Simulation summary

## Mg14GaSn [Amm2], neutral Mg vacancy (site 5 of 7), 32-atom cell
hybrid DFT (HSE06) results
average DOS within approximately ±0.4 eV of the Fermi level: 0.330 states/eV per atom

## BaPdZnAl [R3m]
optB88-vdW results
average DOS within approximately ±0.4 eV of the Fermi level: 0.725 states/eV per atom